Simulation summary

orthorhombic PbSiCSn in Pmm2, two-dimensional structure, 2 layers by rev-vdW-DF2 => average nearest-neighbor distance ⟨d_NN⟩ 2.212 Å, distance between the outermost atomic planes 13.35 Å, mean interlayer spacing ⟨d⟩ 8.552 Å
orthorhombic Cd2SeS in Pmn21, (100) facet, 6.4 Å film by RPBE => calculated E_g (direct) 1.700 eV
Zr2BC in R-3m by AM05 => average DOS within approximately ±0.2 eV of the Fermi level 0.415 states/eV per atom, mean carrier speed at the Fermi energy 5.652 10⁵ m/s, arithmetic mean of the Voigt and Reuss shear moduli 117.7 GPa, Young's modulus E in the Hill approximation 295.1 GPa, C11 348.7 GPa, C12 124.0 GPa
NbTa4C5, (100)-oriented slab, about 9 Å thick ({211} on the underlying cubic axes), with Hf for the outermost Ta by PBE => WF 3.71 eV